Simulation summary

- Ga2Se3 (monolayer, structure type α-In2Se3), at -2% biaxial strain, uniform polarization reversal at fixed lattice, starting with the fourfold metal below and sixfold above, s is the path length over all atoms: r2SCAN+rVV10 (remark: not checked against measurements) vacuum-to-vacuum electrostatic potential step (top minus bottom, s = 2.18 Å) 0.00 V